Calculated properties

With hybrid DFT (HSE06), we obtain for monoclinic Mn$_4$HTe$_2$Br$_3$ in P2$_1$, #4 a theoretical least direct gap of 1.19 eV. Calculations on tetragonal BeSi(AsO$_4$)$_2$ in P$\bar{4}$, #81 with DFT (r2SCAN) yield a bulk modulus of 31 GPa. Calculations on tetragonal Mn$_2$FeOs in P4/mmm, #123 with DFT (r2SCAN) yield a density of 11.17 g/cm³, an energy above competing phases of 101 meV/atom, a cohesive energy of 4.80 eV/atom and a states at Fermi level of 0.77 per eV per atom. With DFT (r2SCAN), we obtain for the (11-24) surface of TaBeB in P63/mmc a surface energy of 3.69 J/m2. With r2SCAN+rVV10, we obtain for orthorhombic FeGa$_2$S$_5$ in Pmn2$_1$, #31 a volume of 20.3 Å³/atom. With r2SCAN+rVV10, we obtain for Mg5Te4S in R3m a density of 3.56 g/cm³, an energy above competing phases of 56 meV/atom and a cohesive energy of 3.31 eV/atom. Calculations on tetragonal TiGa$_2$Sn$_2$ in P4/mmm, #123 with DFT (r2SCAN) yield a density of 6.64 g/cm³, an energy above competing phases of 329 meV/atom, a cohesive energy of 3.34 eV/atom and a states at Fermi level of 0.56 per eV per atom. Calculations on D022 MoNi3 in I4/mmm with DFT (r2SCAN) yield a magnetic moment of 0.00 μB/atom.